Simulation summary

Li3LaAs2 (space group P-3m1, #164) by mBJ → computed Eg^dir − Eg (mBJ) 0.33 eV
Ca3Al3SbSi2O14 (space group P321) by mBJ → computed Eg^dir − Eg (mBJ) 0.14 eV